Calculated properties

Calculations on an O atom (bonded to 1 In, 1 Ga and 1 Zn; 3.62 Å from the defect) at interstitial H (charge -1; as a hydroxyl; nearest metals In at 2.5 Å, Ga at 2.6 Å, In at 2.8 Å, In at 2.8 Å and Zn at 2.9 Å) in low-density amorphous InGaZnO₄ (5.53 g/cm³) with DFT-r2SCAN (remark: not checked against measurements; a learned potential made the glass; it may ionize in a larger cell; metals trap two of the electrons, and in HSE06 such forms are almost never as stable as charge +1; without the cell's charged background, about 0.2 eV higher per unit of positive charge; with the core hole its sign may differ) yield an initial-state chemical shift of the O 1s binding energy from its mean in the defect-free film of -0.06 eV and a change in the atom's initial-state O 1s binding energy on introducing the defect of 0.06 eV.